Calculated properties

| crystal | case | functional | remark | initial-state Ga 1s core-level binding energy shift relative to the Ga average in the defect-free film [eV] | initial-state Ga 1s core-level binding energy shift relative to the same atom in the defect-free structure [eV] |
|---|---|---|---|---|---|
| amorphous InGaZnO4 of low density (4.75 g/cm³) | Ga atom (with a share of the trapped electrons; neighbours O at 1.82, 1.85 and 1.87 Å; nearest metal In at 2.62 Å; 1.87 Å from the defect) at an O vacancy (charge 0; the missing O was bonded to 2 In and 1 Ga; nearest metals Ga at 1.9 Å, In at 1.9 Å, In at 2.4 Å, Zn at 3.3 Å and Zn at 3.4 Å) | DFT-r2SCAN | not checked against measurements; a learned potential made the glass; the structure isn't a minimum in HSE06; with the core hole its sign may differ | -0.08 | -0.02 |